Calculated properties

DFT-HSE06 predicts that N on O's site with added H near the interface of amorphous Al2O3 on β-Ga2O3(-201) (3.3 Å into β-Ga2O3 from interface 1) (remark: one site in one model; shallow levels aren't counted; the passivant doesn't stay bonded at the defect; includes a wider rearrangement of the stack; a more oxidized form may be more stable; a charge that is stable in HSE06 wasn't tried in r2SCAN) has a preferred charge state for Fermi level at VBM (β-Ga2O3) of 6 e and a stable charge with the Fermi level at the CBM of β-Ga2O3 of 0.00 e.